Simulation summary

## cubic ZrAl₃, face: (1 0 0), rich: Al
r²SCAN results
(100) surface energy γ for the lowest-energy termination at the aluminum-rich limit: 1.19 J/m^2
work function Φ of the lowest-energy (100) surface termination at the Al-rich limit: 4.57 eV